Calculated properties

Task: estimate the harmonic transition-state theory on optB88-vdW//rev-vdW-DF2 result for the surface reaction H2O(ads) → OH(ads) + H(ads) on Mo(110) precovered with 2.3 ethylcyclopentadienyl groups per nm² (lateral cell area: 1.75 nm²) (remark: the same calculation in rev-vdW-DF2 missed its lab check on clean surfaces' barriers; any barrier to entering the layer is left out).
Answer: log10 γ (reaction probability per gas-phase collision with the surface, no blocking by the layer, 300 °C) -1.3

Q: What does harmonic transition-state theory on RPBE//rev-vdW-DF2 give for the reaction Ti(N(CH3)2)2Cl2* → Ti(N(CH3)2)Cl2* + N(CH3)2* on Si-terminated C54-TiSi2(111) precovered with 5.1 I per nm² (1.36 nm² cell) (remark: the surface itself rearranges; any barrier to entering the layer is left out; only an estimate, as no saddle converged; may be too fast, as any rise to the separated fragments isn't counted)?
A: The log10 γ (reaction probability per gas-phase collision with the surface, no blocking by the layer, 300 °C) is -28.2.

Task: estimate the harmonic transition-state theory on RPBE//rev-vdW-DF2 result for the reaction Ru(cymene)(tmm)* → Ru(cymene)* + tmm* on Ru(0001) precovered with 7.5 O per nm² (1.59 nm² cell, cymene: p-cymene, tmm: trimethylenemethane) (remark: any barrier to entering the layer is left out; only an estimate, as no saddle converged; may be too fast, as any rise to the separated fragments isn't counted).
Answer: log10 γ (reaction probability per gas-phase collision with the surface, no blocking by the layer, 300 °C) -10.8

Q: What does harmonic transition-state theory on RPBE//rev-vdW-DF2 give for Rh(acac)(CO)2(a) → Rh(CO)2(a) + acac(a) on Al-covered Rh(211), 5.6 Al per nm² (1.78 nm² cell, acac: acetylacetonate) (remark: the barrier may be too high, as the path starts above the reactants' lowest state; may be too fast, as any rise to the separated fragments isn't counted; further bonds break past the saddle)?
A: The reactive sticking coefficient at 300 °C (log10) is 0.0.

Task: estimate the harmonic transition-state theory on r2SCAN+rVV10//rev-vdW-DF2 result for the splitting of surface-bound (CH3)3CNH2 into surface-bound CH3C(CH2)(CH3)NH2 and one hydrogen adatom on iridium (111) precovered with methylcyclopentadienyl at an areal density of 1.9 nm⁻² (lateral cell area: 1.61 nm²) (remark: the same calculation in rev-vdW-DF2 missed its lab check on clean surfaces' barriers; any barrier to entering the layer is left out; may be too fast, as any rise to the separated fragments isn't counted).
Answer: log10 γ (reaction probability per gas-phase collision with the surface, no blocking by the layer, 300 °C) 0.0

Task: estimate the harmonic transition-state theory on r2SCAN+rVV10//rev-vdW-DF2 result for WOCl4* → WCl4* + O* on the Si-terminated tetragonal WSi2(112) surface with 3.2 N(CH3)2/nm² preadsorbed (lateral cell area: 1.24 nm²) (remark: the same calculation in rev-vdW-DF2 missed its lab check on clean surfaces' barriers; the barrier may be far too high, as the path may not begin at the reactant's lowest pose; the surface itself rearranges; the path may rise further; any barrier to entering the layer is left out; only an estimate, as no saddle converged; may be too fast, as any rise to the separated fragments isn't counted).
Answer: log10 γ (reaction probability per gas-phase collision with the surface, no blocking by the layer, 300 °C) 0.0

Task: estimate the harmonic transition-state theory on r2SCAN+rVV10//rev-vdW-DF2 result for the dissociation Si2H6* → SiH3SiH2* + H* on the mixed Ru/Si-terminated RuSi(110) surface (CsCl structure) precovered with 3.1 PF3 per nm² (lateral cell area: 0.97 nm²) (remark: the same calculation in rev-vdW-DF2 missed its lab check on clean surfaces' barriers).
Answer: log10 γ (reaction probability per gas-phase collision with the surface, no blocking by the layer, 300 °C) 0.0

Task: estimate the harmonic transition-state theory on rev-vdW-DF2 result for the elementary step SiH2Cl2* → SiH2Cl* + Cl* on the Si termination of Mo3Si(110) at 17.7 nm⁻² Mo precoverage (lateral cell area: 1.35 nm²) (remark: this method missed its lab check on clean surfaces' barriers; may be too fast, as any rise to the separated fragments isn't counted; a reactant or product has no intact minimum; further bonds break past the saddle).
Answer: reactive sticking coefficient at 300 °C (log10) 0.0

Task: estimate the harmonic transition-state theory on optB88-vdW//rev-vdW-DF2 result for the reaction ScCp2Cl* → Sc(cyclo[CCHCHCHCH])CpCl* + H* on Al/Sc-terminated Al3Sc(111) precovered with 10.3 Sc per nm² (lateral cell area: 2.03 nm²) (remark: the same calculation in rev-vdW-DF2 missed its lab check on clean surfaces' barriers; the surface itself rearranges; may be too fast, as any rise to the separated fragments isn't counted).
Answer: reactive sticking coefficient at 300 °C (log10) 0.0

Q: What does harmonic transition-state theory on rev-vdW-DF2 give for the reaction MoH2Cp2* → MoH2(cyclo[CCHCHCHCH])(Cp)* + H* on Si-terminated tetragonal MoSi2(112) precovered with 4.8 I per nm² (lateral cell area: 1.65 nm²) (remark: this method missed its lab check on clean surfaces' barriers; the surface itself rearranges; the layer rearranges into a higher form than its reference, and a lower one may exist; any barrier to entering the layer is left out; may be too fast, as any rise to the separated fragments isn't counted)?
A: The log10 γ (reaction probability per gas-phase collision with the surface, no blocking by the layer, 300 °C) is -5.3.